{"formula": "amorphous 5:1:3 indium-gallium-zinc oxide", "case": "O atom (bonded to 2 In and 2 Zn at 1.93 to 2.15 Å), defect-free, quenched sample 5", "xc": "r2SCAN with semicore states", "remark": "such values missed their lab check; a learned potential made the glass", "oxygen-17 quadrupolar coupling C_Q [MHz]": 2.93}
{"formula": "MgZnO2:W (space group Pmc2₁) with W substituting 12.5% of Mg, [W_Mg] = 2.6×10²¹ cm⁻³", "case": "ordered alloy, periodic array of neutral dopants, at the undoped r2SCAN lattice, no spin-orbit coupling", "xc": "HSE06 on r2SCAN geometries", "remark": "not checked against measurements; the host is distorted throughout the cell", "calculated average energy of the next-to-lowest majority-spin dopant-induced band in the gap, from the valence band edge [eV]": 2.67, "calculated second-lowest majority-spin gap impurity band minimum relative to the VBM [eV]": 2.54, "calculated top of the second-lowest in-gap impurity band (majority spin) vs. VBM [eV]": 2.85, "fractional occupancy of the second-lowest impurity band in the band gap, majority spin [%]": 100, "fraction of the second-lowest majority-spin impurity band in the gap localized on W [%]": 69, "fraction of the second-lowest majority-spin in-gap impurity band localized on the neighbors of W [%]": 20}
{"formula": "amorphous InGaZnO4 capped with amorphous SiO2", "case": "O vacancy with added H (charge +1; 1.3 Å into the amorphous SiO2 from the interface; nearest its centre are H at 0.0 Å, O at 1.0 Å and O at 1.5 Å) in a stack", "xc": "PBEsol on HSE06 geometries", "remark": "atoms' shifts narrowly missed their lab check; one small model of the interface; includes a wider rearrangement of the stack; atoms move off their sites; the passivant doesn't stay bonded at the defect; a lower structure may be missing", "defect-induced ΔE_B(In 3d) (initial state, one atom 2.9 Å from the defect center, 2nd highest of 3 distinct values there) [eV]": 0.25, "initial-state In 3d core-level shift (CLS) in binding energy due to the defect for a single atom at 2.9 Å from its centre (highest in value of 3 inequivalent sites there) [eV]": 0.41, "defect-induced initial-state O 1s CLS of a single atom at 3.1 Å from the centre of the defect [eV]": 0.12, "initial-state contribution to the defect-induced O 1s binding-energy shift ΔE_B of an individual atom 3.2 Å from the defect center (algebraically lower of 2 distinct shifts at that distance) [eV]": -0.10, "defect-induced O 1s BE shift without final-state effects (one atom 3.2 Å from the defect center, higher signed value of the 2 site types there) [eV]": 0.08, "initial-state O 1s core-electron binding energy shift (ΔCEBE) induced by the defect on one atom lying 3.4 Å from its centre, the 3rd of 3 classes at that radius from highest to lowest value [eV]": 0.02}
{"formula": "protolytic ligand substitution of Ti(CH3)Cl3(g) with HN(CH3)2(g) that produces Ti(N(CH3)2)(CH3)Cl2(g) and releases HCl(g)", "xc": "PBE0-D3(BJ)//ωB97X-D3(BJ)", "remark": "the same calculation in ωB97M-V missed its lab check on transition metals' reaction enthalpies", "enthalpy of reaction at 298 K [kJ/mol]": 47.6}
{"formula": "AlAs", "sg": "F-43m, no. 216", "case": "recoil event initiated on the aluminum sublattice, bonded to 4 As, 144-atom cell at 0 K, kicked along [-1 1 0.2], 43° from pointing at a bonded neighbour, on a line that passes 0.6 Å from the Al atom 4.0 Å ahead, one trajectory after a recoil of 10.9 eV", "xc": "r2SCAN molecular dynamics", "PKA displacement at t = 3.84 fs [Å]": 0.34, "PKA displacement at t = 5.15 fs [Å]": 0.45, "PKA displacement at t = 7.84 fs [Å]": 0.67, "PKA displacement at t = 10.71 fs [Å]": 0.89, "PKA displacement at t = 17.05 fs [Å]": 1.32, "PKA displacement at t = 23.72 fs [Å]": 1.73}
{"formula": "the aqueous cleavage of the Si-N bond of Si(SiH3)3-NHSiH3 (a cluster model of silicon-rich nitride) by F⁻", "case": "3 further explicit waters, etchant at 1 mol/L, associative path", "xc": "r2SCAN-D4/SMD//B3LYP-D4", "remark": "this method missed its lab check", "G(reactant complex) − G(separated reactants) at 25 °C [kJ/mol]": 29.8, "activation free energy from the separated reactants to the first transition state (Si–F bond formation) at 25 °C [kJ/mol]": 55.2, "Gibbs free energy of the first intermediate (adduct) relative to the separated reactants at 25 °C [kJ/mol]": 38.5, "G_rel of the 2nd TS (H transfer, 25 °C, reference: reactants at infinite separation) [kJ/mol]": 66.4, "ΔG(separated reactants → adduct Int2) at 25 °C [kJ/mol]": 67.5}
{"formula": "the gas-phase dissociative ionization e⁻ + CoMe(CO)3 → Co(CO)3 + CH3⁺ + 2 e⁻", "xc": "CCSD(T)//ωB97X-D3(BJ)", "remark": "not checked against measurements; some of this molecule's thresholds have a large triples correction; a ground state's spin is unsure; spin-contaminated", "0 K thermochemical limit for the reaction [eV]": 11.95}
{"formula": "(110) surface of silicon with every outermost atom terminated by a single hydrogen atom", "case": "etch step (*Si)(*SiH)SiCl2 + HCl(g) → (*SiH)SiCl3 + *SiH (HCl breaking the Si-Si back bond; once the site has reacted with 1 HCl), 1.25 nm² cell", "xc": "r2SCAN+rVV10", "remark": "the group breaks off before the etchant binds", "transition-state shift in the cell's outward dipole moment, referenced to the surface before the step [e Å]": 0.22, "partial atomic charge (Hirshfeld) of the reacting Cl in the transition structure [e]": -0.04, "partial atomic charge (Hirshfeld) of the reacting H in the transition structure [e]": 0.05}
{"formula": "diffusion of the pair of substitutional P and a vacancy on Al sites along the Σ11 (113)[1-10] symmetric tilt grain boundary in L12 Al3Sc", "xc": "PBEsol", "remark": "not checked against measurements; a lower path may exist", "E_m along [1-10] [eV]": 1.39, "E_m along [33-2] [eV]": 1.45, "lowest-direction migration energy relative to bulk [eV]": 0.24, "migration barrier in the easiest direction minus the bulk's, plus the segregation energy [eV]": -0.33}
{"formula": "5-layer stack of H-MoTe2 in AbA BcB AbA BcB CaC stacking", "case": "sites lettered from the bottom, anions in capitals", "xc": "HSE06 on r2SCAN+rVV10 geometries", "remark": "not checked against measurements", "conduction band edge E_c at 0.60 of the Γ–K distance from the zone center, relative to the vacuum level on the upper side [eV]": -3.876, "layer 1 contribution to the CBM (layers counted from the bottom) [%]": 11, "layer 2 contribution to the CBM (layers counted from the bottom) [%]": 24, "layer 3 contribution to the CBM (layers counted from the bottom) [%]": 40, "layer 4 contribution to the CBM (layers counted from the bottom) [%]": 20, "layer 5 contribution to the CBM (layers counted from the bottom) [%]": 4}
{"formula": "rutile GeO2", "sg": "P42/mnm, no. 136", "case": "Ge-site Tc, charge +2, spin 1/2, about D2h symmetry, nucleus: Ge with 6 O at 1.85 to 1.99 Å, 3.5 Å from the atom with the most spin, mean of 4 alike", "xc": "HSE06", "spin density integrated over the atom's Voronoi cell [electrons]": 0.004, "s contribution to the site's PAW-sphere spin magnetisation [electrons]": 0.001, "N_p↑ − N_p↓ in the atom's PAW sphere [electrons]": 0.002, "d-orbital spin population in the atom's PAW sphere [electrons]": 0.001}
{"formula": "the gas-phase ligand exchange Pt(CH3)2(cod) + BCl3 → Pt(CH3)(cod)Cl + BCl2CH3", "case": "cod: 1,5-cyclooctadiene", "xc": "ωB97X-D3(BJ)", "ΔS‡(298 K, 1 bar) relative to separated reactants on the singlet surface [J/(mol K)]": -188.9, "ZPE contribution to ΔH‡ relative to the separated reactants on the singlet surface [kJ/mol]": 6.3}
{"formula": "otherwise H-passivated C(110) diamond surface", "case": "reaction C2H4(g) → C2H4* (addition to dangling bonds; one C atom bonds to the bare site) at a bare C atom, a neighbouring C bears H, 1.07 nm² cell", "xc": "ωB97M-V//r2SCAN+rVV10", "remark": "r2SCAN+rVV10 missed its lab check on barriers", "activation energy with respect to the adsorbed reactant [eV]": 0.70, "transition state energy with respect to the isolated reactants [eV]": 0.45, "E_a,rev [eV]": 0.56, "overall kinetic barrier (largest cumulative energy climb between any state and a later one) [eV]": 0.70}
{"formula": "transition state of the gas-phase ligand exchange Ir(acac)(cod) + BCl3 → Ir(cod)Cl + BCl2OC(CH3)(CHC(CH3)(O))", "case": "singlet path, step 2 of 2; acac: acetylacetonate, cod: 1,5-cyclooctadiene", "xc": "ωB97X-D3(BJ)", "d(B–O) for the bond formed by the reaction [Å]": 1.38, "B-O Mayer bond order (bond formed by the reaction)": 1.26}
{"formula": "gaseous ScH(NMe2)2", "case": "name: bis(dimethylamido)hydridoscandium", "xc": "ωB97X-D3(BJ)", "central atom–ligand distance d(Sc–H) [Å]": 1.871, "central atom–ligand distance d(Sc–N) [Å]": 1.973, "H–Sc–N interatomic angle [deg]": 120, "∠N–Sc–N [deg]": 121}
{"formula": "TiC", "sg": "Fm-3m, no. 225", "case": "interstitial Ar atom, another low site, Ar takes a site of C and pushes that atom out, Ar next to 6 Ti and 13 C, host C displaced off the lattice sites, 0.06 Å from the nearest ideal C site", "xc": "r²SCAN", "Bader charge on Ar [e]": -0.24, "argon atomic volume V from Bader partitioning [Å3]": 14.1}
{"formula": "O-site Cl dopant in a-Ga2O3", "case": "at an O site originally bonded to Ga at 1.81 Å, Ga at 1.89 Å, Ga at 1.90 Å", "xc": "HISS", "remark": "a learned potential made the glass; not checked against measurements; one site in one model; includes a lasting rearrangement of the glass", "O-vacancy filling reaction energy vs. ½Cl2 (q_empty = 0, q_filled = +1, E_F at CBM, favorable below zero) [eV]": -0.32}
{"formula": "amorphous Ga-Zn mixed oxide with a molar Ga-to-Zn ratio of 5:1", "case": "Ga atom (neighbours O at 1.84, 1.86, 1.86 and 1.86 Å; nearest metal Ga at 2.75 Å; 4.21 Å from the defect) at an O vacancy with one H 2.3 Å away (charge 0; as H on metal; the missing O was bonded to 3 Ga; the metals nearest to the vacant site are Ga at 1.6 Å, Ga at 1.7 Å, Ga at 1.9 Å, Zn at 3.2 Å and Ga at 3.3 Å)", "xc": "r²SCAN", "remark": "a learned potential made the glass; this form is never the stable one in HSE06", "atomic s spin population ρ_s in the PAW sphere [electrons]": 0.004, "n_p↑ − n_p↓ within the atomic PAW sphere [electrons]": 0.003, "d-orbital spin population in the atom's PAW sphere [electrons]": 0.000}
{"formula": "clean W(110)", "case": "W atom (in Cl3W; bonded to 3 Cl, and to 4 W of the surface) of the adsorbed product of the step WCl4* → WCl3* + Cl* (earlier: WCl5 dissociates at its bond to Cl), coverage 0.88 per nm²", "xc": "r2SCAN+rVV10", "remark": "the product may have lower forms", "length of the shortest tungsten–chlorine bond [Å]": 2.37, "length of the longest tungsten–chlorine bond [Å]": 2.55, "shortest bond length W-W (to the surface) [Å]": 2.52, "longest bond length W-W (to the surface) [Å]": 3.31, "vertical offset Δz from the highest non-H atom of the pre-adsorption surface [Å]": 2.0}
{"formula": "Si2Cl6 adsorbed on Ni/Si-terminated NiSi(111) precovered with 1.9 (EtCp) per nm²", "case": "1.54 nm² cell", "xc": "RPBE//rev-vdW-DF2", "remark": "the same calculation in rev-vdW-DF2 missed its lab check on clean surfaces; the clean surface's cell may differ in width", "E_ads − E_ads(clean surface), positive if weaker [eV]": -0.03}
{"formula": "[WO(C6H6O7)(OH)(H2O)] dissolved in water", "case": "octahedral, doublet, ligand bound by 1 alcohol OH and 2 carboxyl O, protonated at carboxyl O and coordinated alcohol O; ligand, in any protonation state: citrate", "xc": "B3LYP-D4/C-PCM with 12 explicit outer waters", "mean W–O_carboxyl distance [Å]": 2.042, "mean W–OH(alcohol) bond length [Å]": 2.335, "average W=O bond length [Å]": 1.722, "average tungsten–hydroxide bond distance [Å]": 1.948, "d_avg(W–OH₂) [Å]": 2.056, "hydrogen-bond number N_HB (donor: solute, acceptor: outer waters)": 4}
{"formula": "gas-phase reaction Co(OAc)3 → Co(OAc)2 + OAc", "xc": "a collision-limit estimate on ωB97M(2)//PBE0-D3(BJ)", "remark": "not checked against measurements", "upper-limit estimate of log10(k_∞ / s⁻¹) at T = 400 °C": -0.7}
{"formula": "Al2O3/GaN(0001) stack", "case": "N atom (bonded to 1 N at 1.26 Å and 2 Ga at 2.02 to 2.08 Å; 1.6 Å from the defect's centre; 5.7 Å into the GaN from the interface at the N face (000-1) of GaN) at a Ga vacancy (charge +3; 4.2 Å into the GaN from the interface at the N face (000-1) of GaN) in a stack", "xc": "PBEsol ΔSCF on HSE06 geometries", "remark": "atoms' shifts narrowly missed their lab check; one small model of the interface; the glass has partly ordered; atoms move off their sites", "final-state contribution to the N 1s core-level shift relative to the same atom without the defect [eV]": -0.23}
{"formula": "amorphous SiO2 surface with 1.4 free OH/nm²", "case": "etch step (*O)3Si(OH) + HF(g) + NH3(g) → (*O)2SiF(OH) + *OH + NH3(g) (HF breaking the Si-O back bond, with NH3 as the proton's relay), at the Si that starts bonded to O at 1.62, O at 1.63, O at 1.65 and O at 1.66 Å, whose 1.66 Å bond breaks, 1.45 nm² cell", "xc": "HSE06-D3(BJ)//r2SCAN+rVV10 with a ωB97M-V cluster correction", "remark": "r2SCAN+rVV10 missed its lab check on barriers; a higher saddle may lie on the way; one patch of a glass that a learned potential made; one site of one small amorphous model; other bonds change too; the saddle covers only a later part of the step; the saddle may be that of another motion; the surface is metastable, as it has a lower form", "effective activation energy E_a,eff (largest rise from any state to any subsequent state, desorption included) [eV]": 0.68}
{"formula": "SiH3N(CH3)2* dissociation into SiH2N(CH3)2* and H* on Si-terminated Mo3Si(110) with 5.9 preadsorbed I atoms per nm²", "case": "1.35 nm² cell", "xc": "harmonic transition-state theory on rev-vdW-DF2", "remark": "this method missed its lab check on clean surfaces' barriers; the layer rearranges into a higher form than its reference, and a lower one may exist; getting through the layer probably has a higher barrier; may be too fast, as any rise to the separated fragments isn't counted", "log10 k_fwd (s⁻¹) at 200 °C": -0.7, "log10 k_fwd (s⁻¹) at 300 °C": 1.0, "log10 k_fwd (s⁻¹) at 400 °C": 2.1, "log10 of the reactive sticking probability at 300 °C, assuming no blocking by the layer": -12.2}
{"formula": "wurtzite AlN", "sg": "P63mc", "case": "Y on Al's site next to a vacancy of N, charge -2, spin 1/2, about Cs symmetry, nucleus: Al with 4 N at 1.86 to 1.90 Å, 5.3 Å from the atom with the most spin, mean of 2 alike", "xc": "HSE06", "remark": "the isotropic part lacks core polarization", "principal ²⁷Al hyperfine coupling of smallest magnitude [MHz]": 33.9, "²⁷Al principal hyperfine constant A_ii (middle in magnitude) [MHz]": 34.1, "largest-magnitude principal value of the ²⁷Al hyperfine tensor [MHz]": 40.4}
{"formula": "clean GaN(10-10)", "case": "surface Ga atom (bonded to 4 N, and to Al of the adsorbate; 1.1 Å below the adsorbate-free surface's top heavy atom) beside reacted AlMe2(OiPr) (split into C4H10AlO (on Ga and N) and CH3 (on Ga)), coverage 1.01 per nm²", "xc": "HSE06 ΔSCF on r2SCAN+rVV10 geometries", "remark": "its lab check passed, but had no case like this; its calibration, in a metal, may not carry over; other products may be lower", "binding energy E_b of the gallium 2p3/2 level with respect to the vacuum level of the surface without adsorbates (calibrated to one measured line) [eV]": 1121.71}
{"formula": "TaN", "sg": "P-6m2, no. 187", "case": "brittle cleavage along a (10-10) sheet of O solutes occupying N lattice sites, WC-type structure, 2.95 O per nm² or 1 per 4 primitive cells of the plane, neutral cell, cut between atomic planes 1.70 Å apart, with N outermost on one side and Ta on the other, with O on the relaxed surface after cleaving", "xc": "r²SCAN", "remark": "r2SCAN probably overstates the clean faces' magnetism; the clean faces are a reconstruction, which may need heat to form", "work function φ (of the face with O, on the side cut with N outermost) [eV]": 4.53}
{"formula": "amorphous In-Ga mixed oxide with a molar In-to-Ga ratio of 1:5", "case": "O atom (bonded to 3 Ga; 2.39 Å from the defect) at interstitial H (charge +1; as a hydroxyl; nearest metals Ga at 2.4 Å, Ga at 2.5 Å, Ga at 2.6 Å, Ga at 2.8 Å and Ga at 3.1 Å)", "xc": "r²SCAN", "remark": "not checked against measurements; a learned potential made the glass; includes a lasting rearrangement of the glass; without the cell's charged background, about 0.2 eV higher per unit of positive charge; with the core hole its sign may differ", "O 1s binding energy shift without final-state effects, relative to the O average in the defect-free film [eV]": 0.12, "initial-state contribution to the O 1s binding energy shift, referenced to the same atom with no defect present [eV]": -0.03}
{"formula": "cluster of 6 bismuth atoms on an octahedrally coordinated (1T) SnS2 monolayer", "case": "lowest heaped or upright form", "xc": "r2SCAN+rVV10", "smallest Bi-Bi separation within the cluster [Å]": 2.93, "d_min(S_surf) [Å]": 2.78, "net Bader charge of the cluster [e]": 1.05, "cluster net spin magnetic moment from Hirshfeld analysis [Bohr magnetons]": 0.0, "cluster–substrate binding energy excluding the relaxation of the detached cluster (positive = bound) [eV]": 1.93}
{"formula": "clean RuO2(110) surface", "case": "ordered monolayer of the phosphonic acid C18H39O3P (R-PO(OH)2 → RPO3H* + H*, R = octadecyl, H* on a surface anion), 2.55 molecules per nm², 1 per cell", "xc": "rev-vdW-DF2", "remark": "this kind of calculation missed its lab check; r2SCAN+rVV10's magnetism here may be an artefact; such changes were mostly too negative; without spin, though the layer may be magnetic", "work function shift ΔΦ on coating [eV]": -0.72}
{"formula": "monoclinic As2Se3", "case": "As-site Ca, on the 4e site with 3 Se neighbours at a mean 2.42 Å", "xc": "DD-RSH-CAM", "minimum Ca–Se interatomic distance in charge state +3 [Å]": 2.92, "off-center displacement of Ca (charge state +3) [Å]": 1.49, "minimum Ca–Se interatomic distance in charge state +1 [Å]": 2.89, "off-center displacement of Ca (charge state +1) [Å]": 1.23, "minimum Ca–Se interatomic distance in charge state -1 [Å]": 2.85, "off-center displacement of Ca (charge state -1) [Å]": 0.66}